Calculated properties

Mg5PdZn [P4/mmm]
functional: PET-OMat-S (machine-learned potential)
bulk modulus B0: 49 GPa